Compound & Space group & Case & Theory & Remark & Result \\
\hline
Au$_2$InSn & P$\bar{3}$m1, no. 164 & 2 + 2 superlattice & r2SCAN meta-GGA & - & mean atomic volume 22.5 Å³/atom \\
MgZnC & F$\bar{4}$3m, no. 216 & 1 + 1 superlattice & DFT-LDA & - & polycrystalline shear wave velocity 4.217 km/s; Debye temperature from elastic wave velocities 615.8 K \\
Cd$_2$MgSe$_2$Te & Imm2, no. 44 & - & MS2 & doubtful: it includes the strain energy of another functional's geometry & enthalpy of formation -0.72 eV atom⁻¹ \\
LaSc$_2$Si & Cmcm, no. 63 & - & r2SCAN meta-GGA & - & enthalpy of formation -0.49 eV atom⁻¹ \\
LiPd$_2$ & Fd$\bar{3}$m, no. 227 & - & DFT-LDA & - & electronic density of states near the Fermi level (within about 0.4 eV) 0.472 states/eV per atom \\
KRbGd$_2$Se$_2$S$_2$ & Pm, no. 6 & 2 + 2 superlattice & DFT (PBEsol) & - & Rb–neighbour distance averaged over the 6 closest atoms 3.319 Å; K–neighbour distance averaged over the 6 closest atoms 3.272 Å \\
HfZrB$_4$ & P6/mmm, no. 191 & 1 + 1 superlattice & HSE06 hybrid DFT & - & mean atomic volume 10.0 Å³/atom \\
Ba$_2$La$_4$FeCo & R3m, no. 160 & 1 + 1 superlattice & DFT (PBEsol) & - & electronic density of states near the Fermi level (within about 0.4 eV) 1.127 states/eV per atom \\
Hf2ZrScNb4 & Cmm2 & 1 + 1 superlattice & r2SCAN meta-GGA & - & density ρ 8.806 g/cm3; mean nearest-neighbor separation 2.800 Å; unit-cell edge length a 3.378 Å; length of lattice vector b 5.032 Å; lattice parameter c 19.18 Å; Zr–neighbour distance averaged over the 14 closest atoms 3.250 Å \\
AuIn & P6$_3$/mmc, no. 194 & - & PET-OMAD-S (machine-learned potential) & - & G$_{VRH}$ 16.13 GPa; VRH-averaged elastic modulus E 45.42 GPa; C$_{11}$ 88.48 GPa; C$_{12}$ 77.19 GPa; C$_{13}$ 68.32 GPa; C$_{33}$ 153.2 GPa \\
Mg$_2$YSiGe & Cmmm, no. 65 & 1 + 1 superlattice & rSCAN & - & calculated band gap 0.00 eV \\
Nb$_2$S$_3$ & P2$_1$/m, no. 11 & - & DFT-LDA & - & calculated band gap 0.00 eV \\